First-principles data

Q: What does DFT (r2SCAN) give for Mn at the Σ11 (113)[1-10] symmetric tilt grain boundary in bcc Mo (substituting on the most open Mo site, one solute atom per 0.99 nm²) (remark: this method missed its lab check)?
A: The segregation energy ΔE_seg from a bulk Mo substitutional site (negative if bound) is -0.48 eV.